ZnMoF6, Fe substituting for Mo in a sheet, 1 in 4 / HSE06 hybrid DFT / EA 7.5 eV
(11-20) AlGa₂InP₄ surface (space group P3m1), 7.8 Å film / r2SCAN meta-GGA / EA 3.7 eV
(010) CdTe₅Zn₄ surface (space group Cm), 4.3 Å film / r2SCAN+D4 / EA 2.9 eV
(101) Gd₂O₂Te surface (space group I4/mmm), 11.2 Å film / HSE06 hybrid DFT / EA 1.2 eV
(100) AsGaIn₄P₄ surface (space group Imm2), 4.1 Å film / DFT-LDA / EA 4.2 eV
(001) CsS₂V surface (space group C2/c), 10.3 Å film / MS1 / EA 3.3 eV
(11-20) CdMgS₂ surface (space group R3m), 10.2 Å film / TASK / EA 2.6 eV
(010) InN₄Sc₃ surface (space group Pmmn), 11.3 Å film / TASK / EA 2.0 eV
(110) KN₂Ta surface (space group I-42d), 4.1 Å film / HSE06 hybrid DFT / EA 2.4 eV
(001) tetragonal GdNbO₄ surface, 5.5 Å film / HSE06 hybrid DFT / EA 2.4 eV
(010) orthorhombic AgGaS₂ surface, 7.9 Å film / DFT (PBEsol) / EA 4.2 eV
PtSeSn, (100) film, about 9 Å thick, with Si for the outermost Sn / DFT (PBEsol) / EA 4.7 eV
(100) Br₂Cl₄Cs₂Te surface (space group I4/mmm), 3.8 Å film / r2SCAN meta-GGA / EA 3.5 eV
Li3Tl2Br5 (space group C2/m), (010) surface, 6.3 Å film / HISS / EA 2.7 eV
(11-20) Lu₂O₂Se surface (space group P-3m1), 3.7 Å film / r2SCAN meta-GGA / EA 2.6 eV
(010) OII-HfO₂ surface, 6.6 Å film / HISS+SOC / EA 2.3 eV [measured: HfO2 (phase not stated): electron affinity 2.7 eV]
Mg2SeTe (space group I-42d), (110) surface, 13.1 Å film / HISS / EA 3.0 eV
(10-10) Pb₄S₂SeTe surface (space group R-3m), 5.0 Å film / HSE12 / EA 3.7 eV
(010) CuInSTe surface (space group Cc), 4.1 Å film / WC / EA 3.6 eV
(010) AsF₆K surface (space group C2/m), 7.7 Å film / DFT-LDA / EA 4.3 eV
(11-20) RbS₂Sc surface (space group R-3m), 11.4 Å film / WC / EA 2.2 eV
(100) CdPb₄Te₅ surface (space group C2/m), 15.4 Å film / vdW-DF / EA 3.8 eV
(110) CsH₆KSi surface (space group F-43m), 8.6 Å film / DFT (PBEsol) / EA 2.2 eV
Br₆Ge₂Pb (space group C2/m), sheet, 3 layers / r2SCAN+rVV10 / EA 4.2 eV